Computed values

low-density a-InGaZnO4 model with ρ = 5.53 g·cm⁻³, O atom (bonded to 2 Ga and 1 Zn; 3.38 Å from the defect) at interstitial H (charge -1; as a hydroxyl; nearest metals Zn at 2.4 Å, Zn at 2.4 Å, Ga at 2.5 Å, In at 2.9 Å and Ga at 2.9 Å) by r²SCAN (remark: such values missed their lab check; a learned potential made the glass; metals trap two of the electrons, and in HSE06 such forms are almost never as stable as charge +1; includes a lasting rearrangement of the glass) -> quadrupole coupling C_Q of ¹⁷O 5.51 MHz, field-gradient asymmetry η 0.53
a-In–Ga–Zn–O with cation ratio In:Ga:Zn = 1:3:2, O atom (neighbours Ga at 1.81 Å (which has 4 O), Ga at 1.82 Å (4 O), Zn at 2.30 Å (5 O); 2.85 Å from the defect) at interstitial H (charge -1; as H on metal; nearest metals Zn at 1.7 Å, Zn at 2.1 Å, Ga at 2.5 Å, In at 3.2 Å and Zn at 3.4 Å) by HSE06 on r2SCAN geometries (remark: such values missed their lab check; a learned potential made the glass; usually not the lowest form at this charge) -> quadrupole coupling C_Q of ¹⁷O 4.58 MHz, field-gradient asymmetry η 0.88
Ga2O3 in the amorphous phase, O atom (bonded to 3 Ga; 2.67 Å from the defect) at an O vacancy holding two H (charge +2; as one H on metal and a hydroxyl; the missing O was bonded to 3 Ga; nearest metals Ga at 1.8 Å, Ga at 1.9 Å, Ga at 2.2 Å, Ga at 2.8 Å and Ga at 2.9 Å) by HSE06 on r2SCAN geometries (remark: such values missed their lab check; a learned potential made the glass) -> quadrupole coupling C_Q of ¹⁷O 5.25 MHz
a-In–Ga–Zn–O with cation ratio In:Ga:Zn = 10:1:1, O atom (bonded to 3 In; 3.95 Å from the defect) at interstitial H (charge -1; as a hydroxyl; nearest metals Zn at 2.3 Å, Ga at 2.4 Å, In at 2.6 Å, In at 2.6 Å and In at 2.9 Å) by HSE06 on r2SCAN geometries (remark: such values missed their lab check; a learned potential made the glass; it may ionize in a larger cell; metals trap two of the electrons, and in HSE06 such forms are almost never as stable as charge +1; includes a lasting rearrangement of the glass) -> quadrupole coupling C_Q of ¹⁷O 5.45 MHz
a-In–Ga–Zn–O with cation ratio In:Ga:Zn = 4:1:1, O atom (bonded to 3 In and 1 Zn; 3.15 Å from the defect) at an O vacancy (charge +2; the missing O was bonded to 4 In; nearest metals In at 2.3 Å, In at 2.3 Å, In at 2.5 Å, In at 2.6 Å and Ga at 3.7 Å) by r²SCAN (remark: such values missed their lab check; a learned potential made the glass) -> quadrupole coupling C_Q of ¹⁷O 2.71 MHz, field-gradient asymmetry η 0.83
amorphous In-Ga-Zn oxide (In:Ga:Zn = 2:1:1), O atom (bonded to 3 In; 3.77 Å from the defect) at interstitial H (charge +1; as a hydroxyl; nearest metals In at 2.7 Å, In at 2.7 Å, In at 2.8 Å, In at 3.2 Å and Ga at 3.4 Å) by LAK on r2SCAN geometries (remark: such values missed their lab check; a learned potential made the glass) -> quadrupole coupling C_Q of ¹⁷O 5.10 MHz
a-In–Ga–Zn–O with cation ratio In:Ga:Zn = 1:1:2, O atom (bonded to 2 In and 1 Zn; 3.17 Å from the defect) at an O vacancy holding one H (charge +1; as H on metal; the missing O was bonded to 1 In, 1 Ga and 2 Zn; nearest metals Zn at 1.9 Å, Zn at 1.9 Å, In at 2.3 Å, Ga at 2.9 Å and Ga at 3.6 Å) by r²SCAN (remark: such values missed their lab check; a learned potential made the glass) -> quadrupole coupling C_Q of ¹⁷O 6.64 MHz, field-gradient asymmetry η 0.26
a-In–Ga–Zn–O with cation ratio In:Ga:Zn = 4:2:3, O atom (neighbours In at 2.05 Å (which has 4 O), In at 2.07 Å (6 O), In at 2.10 Å (5 O); 2.6 Å from the defect) at an O vacancy (charge 0; the missing O was bonded to 1 In, 1 Ga and 1 Zn; nearest metals Ga at 1.5 Å, Zn at 1.6 Å, In at 2.1 Å, In at 3.2 Å and In at 3.4 Å) by HSE06 on r2SCAN geometries (remark: such values missed their lab check; a learned potential made the glass) -> quadrupole coupling C_Q of ¹⁷O 4.99 MHz, field-gradient asymmetry η 0.13
a-In-Ga-O (cation ratio In:Ga = 3:1), O atom (bonded to 2 In and 1 Ga; to 3 In and 1 Ga without the defect; 2.74 Å from the defect) at interstitial H (charge -1; as a hydroxyl; nearest metals Ga at 2.4 Å, Ga at 2.5 Å, In at 2.7 Å, Ga at 2.8 Å and In at 3.0 Å) by r²SCAN (remark: such values missed their lab check; a learned potential made the glass; it may ionize in a larger cell; metals trap two of the electrons, and in HSE06 such forms are almost never as stable as charge +1; includes a lasting rearrangement of the glass) -> quadrupole coupling C_Q of ¹⁷O -3.77 MHz, field-gradient asymmetry η 0.74
a-In–Ga–Zn–O with cation ratio In:Ga:Zn = 5:1:3, O atom (bonded to 3 In; 3.24 Å from the defect) at an O vacancy (charge +2; the missing O was bonded to 3 In and 1 Zn; nearest metals In at 2.3 Å, In at 2.7 Å, Zn at 2.7 Å, In at 2.8 Å and In at 3.4 Å) by LAK on r2SCAN geometries (remark: such values missed their lab check; a learned potential made the glass; includes a lasting rearrangement of the glass) -> quadrupole coupling C_Q of ¹⁷O 4.01 MHz
a-In–Ga–Zn–O with cation ratio In:Ga:Zn = 5:1:6, O atom (neighbours Zn at 2.12 Å (which has 4 O), In at 2.13 Å (5 O), In at 2.16 Å (5 O), Zn at 2.17 Å (5 O); 2.27 Å from the defect) at an O vacancy (charge +2; the missing O was bonded to 1 In and 3 Zn; nearest metals Zn at 2.0 Å, In at 2.3 Å, Zn at 2.4 Å, Zn at 2.5 Å and In at 3.6 Å) by LAK on r2SCAN geometries (remark: such values missed their lab check; a learned potential made the glass) -> quadrupole coupling C_Q of ¹⁷O -2.54 MHz, field-gradient asymmetry η 0.53
amorphous In-Ga-Zn oxide (In:Ga:Zn = 1:1:4), O atom (bonded to 1 In, 1 Ga and 1 Zn; 2.72 Å from the defect) at interstitial H (charge -1; as H on metal; nearest metals Zn at 1.6 Å, Zn at 1.7 Å, Zn at 2.9 Å, Ga at 3.2 Å and In at 3.5 Å) by r²SCAN (remark: such values missed their lab check; a learned potential made the glass; usually not the lowest form at this charge; includes a lasting rearrangement of the glass; the sign means little, as η is near 1) -> quadrupole coupling C_Q of ¹⁷O 4.78 MHz, field-gradient asymmetry η 0.96